V3CdN (space group Pm-3m, cubic) by r2SCAN (remark: doubtful) -> formation energy -0.46 eV atom⁻¹
RbAgCl2 (space group P-3m1) by PBE (remark: doubtful: it includes the strain energy of another functional's geometry) -> formation energy -1.16 eV atom⁻¹
InGa4As5 (space group R3m, rhombohedral) by PBE+D3 -> formation energy -0.31 eV atom⁻¹
SrTiNi2Sb2 (space group R3m, rhombohedral) by PBEsol (remark: doubtful: it includes the strain energy of another functional's geometry) -> formation energy -0.60 eV atom⁻¹
BaGeMoO6 (space group P312, trigonal) by PBE -> formation energy -2.13 eV atom⁻¹
Sc3AlO6 (space group R3, rhombohedral) by PBE -> formation energy -3.36 eV atom⁻¹
La6ZnAlC2 (space group P4/mmm, tetragonal) by PBEsol -> formation energy -0.10 eV atom⁻¹
Zr4HfS10 (space group Immm) by LDA (remark: doubtful: it includes the strain energy of another functional's geometry) -> formation energy -1.55 eV atom⁻¹